- Sn₄AuIr(1 0 1) in P4/mmm, 3.8 Å film: hybrid DFT (HSE06) (remark: doubtful) N(E) within ~0.2 eV of E_F 0.621 states/eV per atom
- Cu₃CoTi₄(1 0 0) in I4mm, 4.3 Å film: DFT-LDA N(E) within ~0.2 eV of E_F 1.013 states/eV per atom
- Pd₂Pt₂Co(1 1 0) in I4/mmm, 7.6 Å film: AM05 N(E) within ~0.2 eV of E_F 1.328 states/eV per atom, near-E_F spin polarization -27.99 %, largest on-site spin moment 2.065 μB
- NiCoCaSi₂ in I4̄m2: r²SCAN+rVV10 N(E) within ~0.2 eV of E_F 0.679 states/eV per atom
- RhScSi₃(1 0 0) in Cmmm, 3.9 Å film: hybrid DFT (HSE06) N(E) within ~0.2 eV of E_F 0.440 states/eV per atom
- GaInZn₂Sr in Imm2: r²SCAN-L N(E) within ~0.2 eV of E_F 0.347 states/eV per atom
- Ni₂Ti₆N(1 1 0) in C2/m, 11.4 Å film: DFT (r2SCAN) N(E) within ~0.2 eV of E_F 0.851 states/eV per atom
- Al₂Co₃Mo₃(101̄0) in R32, 6.0 Å film: DFT (PBEsol) N(E) within ~0.2 eV of E_F 1.159 states/eV per atom
- CuNi₄Pt₅(1 1 0) in P4/mmm, 7.6 Å film: DFT (r2SCAN) N(E) within ~0.2 eV of E_F 0.835 states/eV per atom, near-E_F spin polarization -48.41 %, largest on-site spin moment 1.170 μB
- Rh2B in Pnnm, (001) surface, 7.9 Å film: HISS+SOC N(E) within ~0.2 eV of E_F 0.373 states/eV per atom
- Sc₄AsTe₃(1 0 0) in I4/mmm, 14.2 Å film: vdW-DF3-opt2 N(E) within ~0.2 eV of E_F 0.696 states/eV per atom
- PdV(1 0 0) in P4/nmm, 9.2 Å film: DFT (r2SCAN) (remark: doubtful: the cells may be in different spin or electronic states, so their differences needn't come from the stated change) N(E) within ~0.2 eV of E_F 0.764 states/eV per atom
- Au2Cu2Sn3Bi in P3m1, (11-20) surface, 4.3 Å film: hybrid DFT (HSE06) (remark: doubtful) N(E) within ~0.2 eV of E_F 0.354 states/eV per atom
- Co6GaAl5 in Cmmm, (010) surface, 18.0 Å film: r²SCAN+rVV10 N(E) within ~0.2 eV of E_F 0.421 states/eV per atom
- NiIr₃(112̄0) in P6̄m2, 5.4 Å film: DFT (r2SCAN) N(E) within ~0.2 eV of E_F 1.310 states/eV per atom, near-E_F spin polarization -12.61 %, largest on-site spin moment 0.834 μB
- NiCoRu(0 1 0) in Pmm2, 5.3 Å film: vdW-DF-cx N(E) within ~0.2 eV of E_F 1.628 states/eV per atom, near-E_F spin polarization -30.83 %, largest on-site spin moment 1.508 μB
- YRuO4 in P21/c, (001) surface, 10.8 Å film: optB88-vdW N(E) within ~0.2 eV of E_F 0.437 states/eV per atom
- MgScAu2, (110) film, about 9 Å thick: DFT-LDA N(E) within ~0.2 eV of E_F 0.627 states/eV per atom
- Ag₄Zr(0 0 1) in Immm, 14.5 Å film: HISS N(E) within ~0.2 eV of E_F 0.385 states/eV per atom
- Ir₈Hf(1 1 0) in I4/mmm, 11.6 Å film: r²SCAN+SOC N(E) within ~0.2 eV of E_F 1.195 states/eV per atom
- CaCdPb in P-62m, (10-10) surface, 20.0 Å film: DFT-LDA N(E) within ~0.2 eV of E_F 0.291 states/eV per atom
- InPd₃(3 1 1) in Pm3̄m, 6.0 Å film: HISS N(E) within ~0.2 eV of E_F 0.249 states/eV per atom
- RhTa₅(1 1 0) in P4/mmm, 4.6 Å film: hybrid DFT (HSE06) N(E) within ~0.2 eV of E_F 1.001 states/eV per atom
- PtAuGa2 in Pmc21: mBEEF N(E) within ~0.2 eV of E_F 0.274 states/eV per atom